Calculated properties

crystal & symmetry & system & method & result \\
\hline
HfCrCo & Amm2 & - & HSE06 & DOS within ~0.4 eV of E$_F$ 0.584 states/eV per atom \\
δ-AuSn & P6$_3$/mmc & - & PBEsol & DOS within ~0.4 eV of E$_F$ 0.333 states/eV per atom \\
Ti$_3$TaAl$_2$N$_2$ & P3m1 & S$_{N}$ center (next to 3 Ta and 3 Ti), sublattice concentration 1/8 & mBEEF & DOS within ~0.4 eV of E$_F$ 0.448 states/eV per atom \\
YSi$_3$ & I4/mmm & - & PBEsol+U+SOC & DOS within ~0.4 eV of E$_F$ 0.369 states/eV per atom \\
Hf3Co2NiSi3 & P3m1 & neutral Hf vacancy (next to 3 Co, 1 Ni and 6 Si), 36-atom cell & r2SCAN+rVV10 & DOS within ~0.4 eV of E$_F$ 0.520 states/eV per atom; electron spin polarization in an energy window around E$_F$ 0.48 %; net spin magnetic moment per cell 3.632 μB; maximum local spin moment 1.252 μB \\
Sc$_4$InGeC$_2$ & P$\bar{6}$m2 & In$_{Sc}^{0}$ center (site 1 of 2), 32-atom supercell & HSE06 & DOS within ~0.4 eV of E$_F$ 0.232 states/eV per atom \\
CaPdZn$_{11}$ & P$\bar{1}$ & Cu$_{Zn}$ center (next to 1 Ca, 1 Pd and 12 Zn), sublattice concentration 1/22 & r2SCAN+D3(BJ)-ATM+SOC & DOS within ~0.4 eV of E$_F$ 0.319 states/eV per atom \\
Zr2Ir2FeCo & C2/m & - & PBEsol & DOS within ~0.4 eV of E$_F$ 1.048 states/eV per atom; electron spin polarization in an energy window around E$_F$ -7.92 %; maximum local spin moment 1.912 μB; E$_{mix}$ (ref. ZrIrCo and ZrIrFe, both Imma) -4.139 meV/atom \\